Calculated properties

With SevenNet-0 (machine-learned potential), we obtain for InGaPSb in Pmm2 (+1.2% biaxial strain in the (100) plane) an E_strained − E_unstrained of 1.835 meV atom⁻¹ and an average of the two in-plane principal stresses (tension taken as positive) of 0.855 GPa. With PBE+D3(BJ), we obtain for CuP₂BiSe₆ in P-31c, no. 163 (-1.5% uniaxial strain along [11-20]) an E_strained − E_unstrained of 0.928 meV atom⁻¹ and a tension-positive uniaxial stress of -0.811 GPa.